DFT results

Within r2SCAN, Ca2 Cu1 F2 O10 Te4 (#2) is found to have a ΔEf of -1.8 eV per atom.
Within r2SCAN, Ge2 In6 Pd1 (#189) is found to have a ΔEf of -0.1 eV per atom.